{"compound": "TiMgInCl6", "space_group": "P312, no. 149", "system": "on the lattice of InCdTiCl6", "method": "PBEsol0", "net spin moment [μB/atom]": 0.11}